Calculated properties

## TaCuSi (tantalum copper silicide) in P63/mmc, hexagonal
SevenNet-0 (machine-learned potential) results
average volume per atom: 14.0 Å³ per atom

## Si2H2Cl4 in P21/c, monoclinic, under 4 GPa
HSE06+D3 results
lowest zone-center optical phonon frequency (negative if imaginary): 51.75 cm^-1

## Fe4ZnGa3 in R-3m
HISS results
remark: doubtful: the run may have ended in a false, metastable or unconverged electronic or spin state
N(E) within ~0.2 eV of EF: 0.278 states/eV per atom
spin polarization P close to the Fermi level: -40.31 %
largest local spin magnetic moment μ_spin: 2.844 μB

## InAlSb2 in P63mc
r2SCAN+D3(BJ) results
N(E) within ~0.2 eV of EF: 0.268 states/eV per atom

## YCrFeCoC in Pmmm, -4.5% biaxial strain in the (001) plane, other dimensions held
optPBE-vdW results
magnetic moment per atom: 0.25 Bohr magnetons per atom

## ordered Zr0.75Ti0.25Se2 in P-43m, cubic
HSE06 results
calculated Eg^dir: 1.068 eV

## C8H6O4S2W in P-1, at 1 GPa
rVV10 results
hole conductivity effective mass (directional harmonic mean): 3.403 m_0

## Sc3GaO (scandium gallium oxide) in C2/c, monoclinic
MACE-MPA-0 (machine-learned potential) results
Debye temperature from elastic wave velocities: 364.7 K

## Rb3SeO4F in I4/mcm, tetragonal
PBEsol results
E_form: -1.74 eV atom⁻¹

## VNiGe (vanadium nickel germanide) in P-6m2, hexagonal
BEEF-vdW results
N(E) within ~0.2 eV of EF: 1.077 states/eV per atom
mean Fermi velocity ⟨vF⟩: 1.802 10⁵ m/s

## ordered MnAl1.5Ga1.5 in P2/m, monoclinic
PET-OMat-S (machine-learned potential) results
Voigt–Reuss–Hill shear modulus: 55.72 GPa
polycrystalline Young's modulus (Hill): 142.4 GPa
energy relative to the C222 ordering: 5.318 meV/atom
Poisson's ratio from the Hill-averaged bulk and shear moduli: 0.278
longitudinal wave speed cL in a polycrystal: 5.607 km s⁻¹
shear sound speed (polycrystalline): 3.109 km s⁻¹

## MgCd3Ga5 intermetallic in Fmm2, orthorhombic, under +2.4% shear between [100] and [001]
r²SCAN results
N(E) within ~0.2 eV of EF: 0.346 states/eV per atom
E_strained − E_unstrained: 0.331 meV/atom
shear stress τ: 0.281 GPa

## B1 ScP
PET-OMAD-S (machine-learned potential) results
E − E(NiAs-type): -148.2 meV/atom

## Cr6Al2O (chromium aluminum oxide) in P-3m1, trigonal
PBEsol+DMFT results
calculated electronic band gap: 0.00 eV

## Hg2Cd3Se4Te in Imm2, +1% biaxial strain in the (100) plane
HSE12 results
calculated Eg^dir: 0.854 eV

## CuAlS2 in Pmn21
r²SCAN results
photon energy at which the absorption coefficient reaches 10 μm⁻¹: 2.838 eV
reflectivity R(λ = 589 nm): 23.81 %
RI at 589 nm: 2.891
extinction coefficient k at 589 nm: 0.197
measured: CuAlS2 (chalcopyrite, I-42d): refractive index 2.4